Computed values

| Crystal | Method | Remark | Result |
|---|---|---|---|
| Fd-3m LuIr2(111) on F-43m CdTe(110) | r2SCAN+rVV10 | this method failed a lab check: work of separation | W_sep 1.88 J/m^2 |
| AlInP2 (112) [zincblende (110)] on a KHgF3 (110) substrate | r2SCAN+rVV10 | - | W_sep 1.79 J/m^2; minimum interfacial distance 1.64 angstrom; interface dipole potential step ΔV -0.27 eV |